Simulation summary

Within WC, In substituting for Co in Sr3CoPtO6 (R-3c) (1 in 4) (remark: doubtful: the run may have ended in a false, metastable or unconverged electronic or spin state) is found to have a calculated maximum bandgap in the neighbourhood of the Fermi energy of 0.704 eV and a calculated E_LUMO − E_HOMO of 0.000 eV.
A hydrogen-on-oxygen substitution (next to 1 In and 2 Ta) in wolframite InTaO4 (with 3.12% hydrogen) was studied in DFT (r2SCAN), where its a-axis length equals 4.864 Å, its cell parameter along the b axis equals 5.793 Å, its cell length c equals 5.176 Å, its mean dopant-site bond length (CN = 3) equals 2.110 Å and its ΔV_atom/V_atom equals 0.463 %.